## oxidation of the Ge–Si bond in Ge(OSiH3)2(SiH3)-SiH3 (a cluster model of native-oxide-covered SiGe) by aqueous H2O2, 3 further explicit waters, etchant at 1 mol/L, multistep oxidation
ωB97M-V/SMD//B3LYP-D4 results
remark: this method missed its lab check; no saddle was found, so a constrained structure stands in for it
relative electronic energy of TS2 (Ge-Si scission, separated reactants as zero): 17.1 kJ/mol

## aqueous cleavage of the Si-N bond of Si(SiH3)3-NHSiH3 (a cluster model of silicon-rich nitride) by HF with H3O⁺, 3 further explicit waters, etchant at 1 mol/L, its parts already together, associative path
ωB97M-V/SMD//B3LYP-D4 results
remark: this method missed its lab check; no saddle was found, so a constrained structure stands in for it
relative electronic energy of TS2 (Si-N scission, separated reactants as zero): -57.3 kJ/mol

## wet-etch step in which aqueous HF2⁻ breaks the Si-H bond of the silicon model cluster Si(SiH3)3-H, 1 further explicit water, etchant at 1 mol/L, associative path
ωB97M-V/SMD//B3LYP-D4 results
remark: this method missed its lab check; no saddle was found, so a constrained structure stands in for it; with so few waters the separated reactants lie too high, so the etchant seems too reactive
electronic energy of TS2 (Si–H bond cleavage and H transfer) relative to separated reactants: 47.6 kJ/mol

## oxidation of the Si-H bond of Si(OH)3-H by H2O2 in aqueous NH3, 3 further explicit waters, etchant at 1 mol/L, its parts already together, multistep oxidation
ωB97M-V/SMD//B3LYP-D4 results
remark: this method missed its lab check; probably too high, as this functional overestimates saddles with a long O-O bond
second-TS electronic energy referenced to the separated reactants, H-O forms, Si-H breaks, O-O breaks and H transfer: 19.2 kJ/mol